Computed values

Q: What does r2SCAN+rVV10 give for Ti substituting for Mn in WMn2 (space group Fd-3m) (1 in 16)?
A: The density of electronic states g(E) within roughly 0.4 eV on either side of the Fermi level is 1.239 states/eV per atom.

Task: estimate the WC result for a (101)-oriented tetragonal CaRhSb2 surface (space group P4/nmm, tetragonal) (7.9 Å thick film) (remark: doubtful: it includes the strain energy of another functional's geometry).
Answer: surface energy per unit area 0.66 J/m2

Q: What does DFT-HSE06 give for a (100)-oriented orthorhombic SnSi4C2Ge3 surface (space group Imm2, orthorhombic) (3.5 Å thick film)?
A: The electron affinity (EA) is 3.84 eV.

Task: estimate the MS-PBEl result for chlorine incorporated on the tellurium sublattice (site 2 of 2) in trigonal Ta2MoSe4Te2 (space group P3m1, trigonal) (site fraction 1/8) (remark: doubtful: it includes the strain energy of another functional's geometry).
Answer: ΔE_sub 0.13 eV

Task: estimate the HISS+SOC result for a (110)-oriented tetragonal Zr4AgZn surface (space group P4/mmm, tetragonal) (9.2 Å thick film) (remark: doubtful: it includes the strain energy of another functional's geometry).
Answer: surface energy per unit area 1.93 J/m2

Q: What does DFT-r2SCAN give for rhombohedral BaCa2Mg2In2 (space group R-3m, rhombohedral)?
A: The mean atomic volume is 33.2 Å3/atom.

Task: estimate the HISS result for a (110)-oriented cubic Pd2AuBi surface (space group Fm-3m, cubic) (4.6 Å thick film) (remark: doubtful).
Answer: density of electronic states g(E) within roughly 0.2 eV on either side of the Fermi level 0.445 states/eV per atom

Q: What does DFT-PBEsol give for a (100)-oriented tetragonal Hf3NbCN2 surface (space group I4mm, tetragonal) (9.0 Å thick film)?
A: The vacuum work function is 3.09 eV.

Q: What does DFT-HSE06 give for germanium incorporated on the titanium sublattice in NiAs-type titanium monoselenide (site fraction 1/18)?
A: The ΔE_sub is 3.75 eV.

Q: What does HSE12s give for a (110)-oriented cubic MgLa2Al surface (space group Fm-3m, cubic) (5.4 Å thick film)?
A: The density of electronic states g(E) within roughly 0.2 eV on either side of the Fermi level is 1.361 states/eV per atom.

Task: estimate the DFT (LDA) result for a slab model of the (100) surface of SrAg5In (about 7 Å thick, with mercury in place of the outermost silver).
Answer: vacuum work function 4.29 eV

Task: estimate the DFT-r2SCAN result for a neutral selenium-on-silver antisite in cubic Ag3VSe4 (space group P-43m, cubic) (simulation box of 32 atoms).
Answer: net spin magnetic moment per cell 1 μB and largest atomic spin magnetic moment 0.481 μB